A neutral O vacancy defect (site 6 of 8) in monoclinic NbTi3O8 [#8] (36-atom cell) was studied in DFT-PBEsol, where its density of states within about 0.4 eV of the Fermi level equals 0.471 states/eV per atom.
Bi replacing Mo in trigonal MoN [#156] (1 in 18) was studied in r2SCAN+SOC, where its density of states within about 0.4 eV of the Fermi level equals 0.526 states/eV per atom.
Within DFT-r2SCAN, Mn2CoS3O3 [Cm] (remark: doubtful: the run may have ended in a false, metastable or unconverged electronic or spin state) is found to have a density of states within about 0.4 eV of the Fermi level of 0.472 states/eV per atom and a spin polarisation near the Fermi level of -17.09 %.
Cr replacing Fe (next to 4 Co, 4 Fe, 2 Ni and 2 Pt) in orthorhombic Fe4CoPtNi2 [#25] (1 in 16) was studied in DFT-r2SCAN (remark: doubtful: the cells may differ in a second way, such as a distortion that only some of them made, so their differences needn't come from the stated change), where its density of states within about 0.4 eV of the Fermi level equals 0.665 states/eV per atom and its spin polarisation near the Fermi level equals -58.90 %.